Computed values

Ti₂AsTe₂ (space group R-3m) was studied in Ziman's formula (on r2SCAN's electron-phonon coupling, with PBEsol's spin-orbit correction), where its relative increase in electron-phonon resistivity with temperature at room temperature in r²SCAN (spin-orbit correction included, if any) equals 0.370 % per K.

Within DFT-r2SCAN, Fe₅Ga₃Ge₂ (space group P4/mmm) is found to have a largest atomic magnetic moment of 2.82 μ_B, a magnetization of 0.00 T, an absolute DOS spin polarization at EF of 0.00 % and an energy advantage of parallel spin alignment over the best alternative arrangement of -61 meV per magnetic atom.

Within DFT-r2SCAN, Y₇Rh₃ (space group P6₃mc) is found to have a bulk modulus K of 62 GPa.

CsNdHgSe3 (space group Cmcm) was studied in DFT-HSE06 (remark: 4f levels left out), where its calculated min. direct gap equals 2.26 eV.

Within r2SCAN with the coupling to phonons, V₃GaC₂ (space group P6₃/mmc) is found to have a linear specific heat coefficient γel (r2SCAN, incl. any SOC correction) of 11.64 mJ/(mol K²).

Within DFT-r2SCAN, Zr₂MoSi₂ (space group P4/mbm) is found to have a ΔHf of -0.84 eV per atom.

Within DFT-r2SCAN, the (111) surface of double perovskite Ca₂InTaO₆ is found to have an E_surf of 1.39 J/m2.

Re₂N (space group P-31m) was studied in DFT-r2SCAN, where its G-modulus equals 173 GPa and its Young modulus equals 446 GPa.

Within DFT-r2SCAN, BiMg₂O₄ (space group C2/m) is found to have an atomic volume of 12.9 Å³/atom.

Within DFT-r2SCAN, Ta₆Cu₈Be₁₅ (space group Fm-3m) is found to have a magnetic moment per atom of 0.00 Bohr magnetons per atom.

The (120) surface of CCl2F2 (space group Fdd2) was studied in r2SCAN+rVV10, where its E_surf equals 0.09 J/m2.

V₈GaC₄ (space group C2/m) was studied in DFT-r2SCAN, where its bulk modulus K equals 216 GPa.

manganous sulfate (MnSO₄) (space group Cmcm) was studied in Boltzmann equation in r2SCAN+U (remark: without scattering by spins), where its r2SCAN+U anisotropy ratio (max/min) of the lattice thermal conductivity at room temperature equals 1.59, its r2SCAN+U phonon thermal conductivity at room temperature in the direction of poorest heat conduction equals 3.13 W/m·K and its r2SCAN+U BTE lattice thermal conductivity κ_lat at room temperature, averaged over x, y and z equals 3.91 W/m·K.

Within DFT-r2SCAN, the (130) surface of Hf₄ZnN₂ (space group Cmcm) is found to have an E_surf of 1.87 J/m2.

magnesium gallium sulfide (MgGa₂S₄) (space group R-3m) was studied in r2SCAN+rVV10, where its calculated Eg equals 1.69 eV.

PrMgSn (space group I4/mmm) was studied in DFT-r2SCAN, where its calculated density equals 5.63 g/cc, its formation energy with respect to competing phases equals -56 meV atom⁻¹ and its density of states at the Fermi level equals 0.42 per eV per atom.

Within DFT-HSE06, LiSi₂N₃ (space group Cmc2₁) is found to have a calculated min. direct gap of 6.97 eV.

The (111) surface of TlFeBr₃ (space group Pnma) was studied in r2SCAN+rVV10 (remark: may be polar), where its E_surf equals 0.34 J/m2.

Within DFT-PBEsol, WC-type hafnium monosulfide (space group P-6m2) is found to have an atomic volume of 16.6 Å³/atom.

SnP₂S₆ (space group R3) was studied in vdW-DF-cx, where its E_exf equals 18.8 meV Å⁻².

HfTiN2 (space group P63/mmc) was studied in DFT-r2SCAN, where its ΔHf equals -1.90 eV per atom.

Experiment gives ZnS (sphalerite, F-43m) a thermal conductivity of 26.6 W/(m K). Experiment gives ZnS (wurtzite, P63mc) a thermal conductivity of 27 W/(m K) (in the basal plane). wurtzite ZnS (space group P63mc) was studied in DFT-r2SCAN, where its r2SCAN phonon thermal conductivity in the a direction at room temperature from Boltzmann transport theory equals 36.53 W/m·K, its b-axis κl at room temperature obtained by solving the BTE with the r²SCAN functional equals 36.53 W/m·K, its c-axis lattice thermal conductivity at room temperature from the Boltzmann transport equation with r2SCAN equals 37.89 W/m·K, its phonon mean free path at 50% cumulative lattice thermal conductivity at room temperature (BTE, r2SCAN) equals 394.7 nm, its isotopically pure average lattice thermal conductivity at room temperature (r2SCAN, BTE) equals 40.60 W/m·K and its Γ_4ph/Γ_total of heat-carrying phonons (r2SCAN, 300 K) equals 20.4 %.

Hf3AlC (space group Cmcm) was studied in r2SCAN+rVV10, where its magnetic moment per atom equals 0.00 Bohr magnetons per atom.

The (11-20) surface of ZrAgZn (space group P63/mmc) was studied in DFT-r2SCAN, where its E_vac − EF equals 4.51 eV.